Task: estimate the r2SCAN+rVV10 result for the etch step (*Ge)GeCl3 → *GeCl + GeCl2(g) (GeCl2 leaving; once the site has reacted with 2 HCl) on Ge(100)-(2×1):Cl with one Cl on each dimer atom (surface area of 1.28 nm² per cell) (remark: includes the strain of a crowded layer).
Answer: Ge-Cl distance at the transition state (a bond that the reaction forms) 2.46 Å, Ge-Cl distance at the transition state (a bond that the reaction breaks) 2.49 Å, Ge-Ge distance at the transition state (a bond that the reaction breaks) 2.85 Å and lower bound on the transition state's imaginary frequency 77 cm-1